Crystal	Symmetry	Case	Functional	Remark	Result
CaTiPt2Ga	I-4m2	-	HSE06	-	bulk modulus 117 GPa
Rb2AcYS4	P2/m	-	PET-MAD-S 1.6 (machine-learned potential)	-	energy of formation -2.17 eV/atom
YZrIr2Al	I-4m2	-2.4% uniaxial strain along [001]	PET-OMat-S (machine-learned potential)	-	lowest optical phonon at the zone centre (negative if imaginary) 83.91 cm⁻¹
BeCdZn2O4	R3m	-	r2SCAN+D3(BJ)-ATM	doubtful	mean electronic relative permittivity 4.649; long-wavelength refractive index (mean over directions) 2.156